crystal	symmetry	theory	lowest optical phonon at the zone centre (negative if imaginary) [cm⁻¹]
In3PAsSb	P3m1	PET-MAD-S 1.6+D3(BJ) (machine-learned potential)	36.14